We ran r2SCAN ΔSCF on r2SCAN+rVV10 geometries on a surface In atom (bonded to 5 O, and to N of the adsorbate; 1.3 Å below the adsorbate-free surface's top heavy atom) beside the adsorbed product of the step O-H* + SiH2(NEt2)2 → O-SiH2(NEt2)* + HNEt2 on hydroxylated (111) surface of bixbyite-type In<sub>2</sub>O<sub>3</sub> with a bridging OH coverage of 3.4 nm⁻² (surface coverage 0.56 nm⁻²) (remark: its lab check passed, but had no case like this; its calibration, in a metal, may not carry over; the product may have lower forms) and found that its In 3d5/2 binding energy (referenced to the vacuum level of the adsorbate-free surface, calibrated to one measured line) is 448.45 eV.